Simulation summary

luzonite Ga3AlAs4 (space group P-43m), Te on As's site, an ordered alloy by HSE06 + a hydrogenic model with r2SCAN's band mass (remark: this method missed its lab check) => E(0/+1) - E_VBM 1.67 eV, E_CBM - E(0/+1) 0.00 eV
F-43m SiGe host with vanadium incorporated at 1.56% of the germanium lattice positions (3.7×10²⁰ cm⁻³), ordered alloy, periodic array of neutral dopants, at the undoped r2SCAN lattice, no spin-orbit coupling by r²SCAN (remark: not checked against measurements) => doping-induced valence band edge shift (aligned at the host cores) -0.030 eV, unfolded spectral weight of the valence band maximum 93 %, V character of the VBM 6.4 %, valence band edge spin splitting (minority minus majority) 0.062 eV, ΔE_CBM (doped minus undoped, host cores aligned) 0.031 eV, CBM spectral weight 90 %
TaCl5(ads) → TaCl4(ads) + Cl(ads) on Al3Ta(110) (Al termination, I precoverage 4.3 nm⁻²), 1.4 nm² cell by rev-vdW-DF2 (remark: this method puts whole depositions too far uphill; the layer rearranges into a higher form than its reference, and a lower one may exist; an adsorbed state may be short-lived) => ΔE_r (each adsorbed species calculated separately) -0.11 eV
Br2 adsorbed on the clean m-ZrO2(-111) surface, coverage 0.75 per nm², reacted: split into Br (on Zr) and Br (on O and Zr), 1 Br-Br bond opened by rev-vdW-DF2//r2SCAN+rVV10 (remark: not checked against measurements; other products may be lower) => reactive adsorption energy from the gas (negative if exothermic) -0.88 eV
clean GaAs(111)B-2×2, reaction SiH4(g) → SiH3* + H* (dissociative adsorption) at two atoms of one trimer (bare As and bare As), 1.66 nm² cell by rev-vdW-DF2//r2SCAN+rVV10 (remark: r2SCAN+rVV10 missed its lab check on barriers; a lower path may exist) => activation barrier from the adsorbed state 1.91 eV, relative energy of the transition state (zero = separated reactants) 1.67 eV, energetic span of the reaction path (largest rise from any state to a later one) 1.91 eV
carborundum (space group F-43m), under a constant hydrostatic tension of 2 GPa, in tension along [100], other stresses relaxed, stress and strain counted from the hydrostatic state by r²SCAN => lateral strain normal to both the tensile axis and [010] at 15% elongation -2.0 %, lateral strain normal to both the tensile axis and [010] at 17.5% elongation -2.1 %, lateral strain normal to both the tensile axis and [010] at 20% elongation -2.1 %, lateral strain normal to both the tensile axis and [010] at 22.5% elongation -2.0 %, lateral strain normal to both the tensile axis and [010] at 25% elongation -1.8 %, lateral strain normal to both the tensile axis and [010] at 27.5% elongation -1.5 %
an O vacancy near the interface of HfO2/SiO2 on Si0.75Ge0.25(001) strained to Si, 0.3 Å into the Si0.75Ge0.25 from interface 1, the upper (001) face of Si0.75Ge0.25 against SiO2, total charge 0, reaction: Si-Si + H2O → Si-OH + H-Si by HISS + transition-state theory with a kT/h prefactor (remark: one path at one site in one model; the molecule starts bonded to another atom; not checked against measurements) => decadic logarithm of the forward rate constant in 1/s, corrected for zero-point energy, at 125 °C -29.5, decadic logarithm of the forward rate constant in 1/s, corrected for zero-point energy, at 400 °C -11.9
clean Si(001)-2×1, band of the bend of SiH bonded to C and two Si (mixed with the C-Si stretch of SiH bonded to C and two Cl; skeletal bend at C bonded to four Si; the higher in wavenumber of 2 such; one mode per cell) at the reacting site after the step SiH2Cl2(g) → SiHCl2* + H* (at the two atoms of one dimer (bare Si and bare C)), 2.4 nm² cell by rev-vdW-DF2 (remark: the product may have lower forms) => harmonic vibrational frequency 714 cm^-1
the transition state of the gas-phase protolysis VOCl3 + CH3CH(CH3)OH → VO(CH3CH(CH3)O)Cl2 + HCl, singlet path by ωB97X-D3(BJ) => d(H–Cl) of the forming bond 1.45 Å, Mayer bond index for the forming H-Cl bond 0.64
amorphous Ga-Zn oxide (Ga:Zn = 1:5), Zn atom (bonded to 5 O; to 4 O without the defect; 3.57 Å from the defect) at an O vacancy (charge 0; the missing O was bonded to 1 Ga and 2 Zn; nearest metals Zn at 1.6 Å, Zn at 1.6 Å, Ga at 1.6 Å, Zn at 3.2 Å and Zn at 3.4 Å) by HSE06 on r2SCAN geometries (remark: such values missed their lab check; a learned potential made the glass) => C_Q(⁶⁷Zn) -22.6 MHz
bare (010) surface of NiSi (space group Pnma, b < a and b < c), Si atom (bonded to 2 Cl, and to 2 Si of the surface) of intact adsorbed SiCl2, coverage 0.89 per nm² by RPBE ΔSCF on r2SCAN+rVV10 geometries (remark: its lab check passed, but had no case like this; the thin slab distorts; the surface is metastable, as it has a lower form; at best metastable, as a reacted form is lower) => Si 2p3/2 core-level binding energy relative to E_F (calibrated against one experimental peak) 100.69 eV, Si 2p3/2 CLS relative to the substrate component 1.02 eV
H_i in low-density a-InGaZnO4 (ρ = 4.75 g/cm³), 168-atom sample no. 1 by r2SCAN + transition-state theory (remark: a learned potential made the glass; the activation energy is too high, to judge by measurements) => defect diffusivity at 100 °C in charge state +1, as log10(D in cm²/s) -15.4
a-InGaO (In:Ga = 1:5), Ga atom (bonded to 4 O; 2.11 Å from the defect) at an O vacancy with two H 4.0 and 5.8 Å away (charge +2; as one H on metal and a hydroxyl; the missing O was bonded to 3 Ga; the metals nearest to the vacant site are Ga at 2.1 Å, Ga at 2.2 Å, Ga at 2.6 Å, Ga at 2.8 Å and Ga at 3.0 Å) by r²SCAN (remark: such values missed their lab check; a learned potential made the glass; includes a lasting rearrangement of the glass; the sign means little, as η is near 1) => C_Q(⁷¹Ga) 20.3 MHz, η_Q 0.94
the reaction BH2N(C(CH3)(NCH3))(CH3)* → Me-amd* + BH2* on Ni(111), Me-amd: N,N'-dimethylacetamidinate by harmonic transition-state theory on rev-vdW-DF2 (remark: this method missed its lab check on barriers; a lower, chelated state may have been missed) => lg(k_fwd/s⁻¹) at 200 °C 4.5, lg(k_fwd/s⁻¹) at 300 °C 6.1, lg(k_fwd/s⁻¹) at 400 °C 7.2
clean Co(0001), band of the symmetric Co-Cl stretch of Cl bonded to three Co (mixed with the motion of the slab's own bonds; one mode per cell) at the reacting site after the step HfCl4 → HfCl3* + Cl*, 0.8 nm² cell by r2SCAN+rVV10 (remark: the product may have lower forms) => average bond length for the stretching mode 2.330 Å, Cartesian harmonic force constant k coupling the two atoms along their bond 3.7 eV/Å², contribution of the assigned motion to the band 69 %
missing O atom near the interface of amorphous HfO2 with amorphous SiO2, atomistic model 2, 1.2 Å into the amorphous SiO2 from interface 1, total charge 0, reaction: Si-Si + H2 → Si-H + H-Si by r2SCAN+rVV10 + transition-state theory with a kT/h prefactor (remark: one path at one site in one model; an end point may not be fully relaxed; may include a change elsewhere in the stack; the products have a lower arrangement; not checked against measurements) => common logarithm of the zero-point-corrected back-reaction rate in s⁻¹ at 125 °C -10.5, common logarithm of the zero-point-corrected back-reaction rate in s⁻¹ at 400 °C -0.7
Ir(EtCp)(cod) adsorbed on Ir(211) precovered with 7.7 CO per nm², 1.82 nm² cell, cod: 1,5-cyclooctadiene by r2SCAN+rVV10//rev-vdW-DF2 (remark: the same calculation in rev-vdW-DF2 missed its lab check on clean surfaces; an adsorbate's ring lies on the surface, and has nearly left its metal; it binds differently on the clean surface) => shift in adsorption energy vs. the clean surface (positive if weaker) 2.83 eV
InMe3 adsorbed on fluorinated hexagonal La2O3(0001), with 15.0 F per nm², coverage 0.83 per nm², intact by rev-vdW-DF2//r2SCAN+rVV10 (remark: not checked against measurements; one of several forms of this termination; the surface is metastable, as it has a lower form) => adsorption energy, negative when adsorption is favourable -0.82 eV
an O vacancy near the interface of SiO2 on the polar faces of 4H-SiC, 3.1 Å into the amorphous SiO2 from interface 1, the Si face, (0001), of 4H-SiC against SiO2, total charge 0, reaction: Si-Si + NH3 → Si-NH2 + H-Si by r2SCAN + harmonic transition-state theory (remark: one path at one site in one model; the bonds that change differ from those named; an end point may not be fully relaxed; the reactants have a lower arrangement; only H's modes are counted, with one too many at the saddle; no tunnelling; not checked against measurements) => hydrogen-to-deuterium isotope effect on the forward reaction rate at 125 °C 1.5, hydrogen-to-deuterium isotope effect on the forward reaction rate at 400 °C 1.2
α-cristobalite SiO2(101) slab bearing 4.9 single silanols (≡Si-OH) per square nanometer of surface, band of the antisymmetric Si-O stretch of O bonded to two Si (one mode per cell) at the reacting site before the step O-SiMe3* + MoO2Cl2 → O-MoO2Cl* + SiMe3Cl (earlier: SiMe3(NMe2) binds at O-H and loses NMe2 as HNMe2), 1.6 nm² cell by GGA-PBEsol => average bond length for the stretching mode 1.637 Å
pristine TiN(100), P atom (in C4H10O3P; bonded to 3 O and C) of reacted BuPO3H2 (split into C4H10O3P (on Ti) and H (on Ti)), coverage 0.56 per nm² by r2SCAN+rVV10 (remark: other products may be lower) => smallest bonded P–O distance 1.53 Å, longest P–O bond length 1.57 Å, d(P–C) 1.80 Å, perpendicular height above the outermost heavy atom of the adsorbate-free substrate 2.8 Å
surface reaction SiH3CH3* → SiH2CH3* + H* on silicon-terminated CoSi2(111) precovered with 6.3 CH2CHCH2/nm², 1.12 nm² cell by RPBE//rev-vdW-DF2 (remark: the surface itself rearranges; the layer rearranges into a higher form than its reference, and a lower one may exist; the search may have missed a lower arrangement of the layer; no saddle was found on the path) => height of the proposed path's energy maximum above the individually adsorbed products 1.58 eV
Ga2O3 (amorphous), 12 O atoms (those within 4 Å of the defect) at an O vacancy (charge 0; the missing O was bonded to 3 Ga; nearest metals Ga at 1.4 Å, Ga at 1.7 Å, Ga at 2.3 Å, Ga at 3.3 Å and Ga at 3.4 Å) by r²SCAN (remark: not checked against measurements; a learned potential made the glass; includes a lasting rearrangement of the glass) => mean initial-state O 1s core-level shift (CLS) in binding energy vs. the same atoms without the defect -0.22 eV
a-GaZnO (Ga:Zn = 5:1), O atom (bonded to 2 Ga and 1 Zn; 3.27 Å from the defect) at an O vacancy (charge +2; the missing O was bonded to 3 Ga; nearest metals Ga at 2.6 Å, Ga at 2.7 Å, Ga at 2.8 Å, Ga at 3.0 Å and Ga at 3.4 Å) by LAK on r2SCAN geometries (remark: such values missed their lab check; a learned potential made the glass; the sign means little, as η is near 1) => electric quadrupole coupling constant C_Q of the O-17 nucleus -5.18 MHz
aqueous oxidation of the Ge-Ge bond of Ge(OGeH3)2(GeH3)-GeH3 (a cluster model of germanium under its native oxide) by H2O2, 3 further explicit waters, etchant at 1 mol/L, multistep oxidation by ωB97M-V/SMD//B3LYP-D4 (remark: this method missed its lab check) => electronic energy of the pre-reaction complex with respect to the separated reactants -51.7 kJ/mol, ΔE_elec of TS1 (Ge–O formation, 2 H transfers) vs. separated reactants 22.5 kJ/mol, E_el(adduct intermediate) − E_el(separated reactants) 15.1 kJ/mol, electronic energy of the second transition state relative to the separated reactants (Ge-O forms, Ge-Ge breaks and O-O breaks) 66.6 kJ/mol, electronic energy ΔE of the product complex referenced to the free reactants -434.8 kJ/mol
Cd-substituted ZnO in the layered hexagonal phase, kept flat, with Cd at 8.33% cation-site occupancy, clamped to the wurtzite phase's (0001) plane at +2% biaxial strain, one quasi-random Zn44Cd4O48 cell by DFT-LDA (remark: not checked against measurements) => energy above the wurtzite film 162.5 meV per formula unit
a-InGaO (In:Ga = 2:1), O atom (neighbours In at 2.05 Å (which has 6 O), In at 2.12 Å (6 O), In at 2.17 Å (6 O), In at 2.65 Å (5 O); 2.75 Å from the defect) at an O vacancy (charge 0; the missing O was bonded to 2 In and 1 Ga; nearest metals In at 1.6 Å, Ga at 1.7 Å, In at 2.6 Å, In at 3.3 Å and In at 3.6 Å) by HSE06 ΔSCF on r2SCAN geometries (remark: not checked against measurements; a learned potential made the glass) => E_B(O 1s) − ⟨E_B(O 1s, defect-free film)⟩ -0.24 eV
amorphous phase of Al2SiO5, one Kr atom, at one cell's bottleneck, in a ring of 3 Al, 3 Si and 6 O atoms, centred 2.19 Å from the nearest atom of the undisturbed glass, closest contact Kr to O 2.56 Å by rev-vdW-DF2 on r2SCAN+rVV10 geometries (remark: not checked against measurements; a learned potential made the glass; bonds of the glass change) => E_TS − E_gas for permeation (TS: highest point of the easiest path through the glass, gas: free-gas reference state) 3.74 eV
germanium-doped R3m InGaZnO4 with a dopant concentration of 1.4×10²¹ cm⁻³ (11.1% of the zinc sites), crystal with Ga and Zn in separate layers, periodic array of neutral dopants, at the undoped r2SCAN lattice, site symmetry m, no spin-orbit coupling by LAK on r2SCAN geometries (remark: not checked against measurements) => rms electron–impurity matrix element times supercell volume at momentum transfer 0.73 Å⁻¹, 1.51 eV from the band edge 64 eV Å³
In_As near the HfO2/In-terminated InAs(001) interface, 5.0 Å into the InAs from interface 2, the lower cation-terminated (001) face of InAs against HfO2, at a site bonded to 4 In by HSE (remark: one site in one model; a metastable level; includes a wider rearrangement of the stack; its depth differs with its charge; this method missed its lab check) => +4/+3 trap level above the InAs valence band edge 0.08 eV, E_c − E(+4/+3), InAs 0.16 eV, ε(+4/+3) − E_VBM, a-HfO2 2.18 eV, E_CBM(a-HfO2) − ε(+4/+3) 3.37 eV
an extra S atom in amorphous Ta2N, mean over cells by r2SCAN on a learned potential's geometries (remark: an unconverged hop may be higher; a learned potential made the glass) => mean jump length along the easiest percolating path 1.5 Å
(100)-oriented HfF4 surface, ligand transfer F* + AlCl3 → Cl* + AlFCl2, which hands Cl to a top Hf atom (originally bonded to 6 F), 1.52 nm² cell by r2SCAN+rVV10 => chlorine-hafnium distance in the transition-state geometry, for the bond that forms 2.52 Å, aluminum-fluorine distance in the transition-state geometry, for the bond that forms 2.34 Å, aluminum-chlorine distance in the transition-state geometry, for the bond that breaks 2.33 Å, fluorine-hafnium distance in the transition-state geometry, for the bond that breaks 1.97 Å, lower bound on the barrier's imaginary frequency along the reaction coordinate at the transition state 74 cm^-1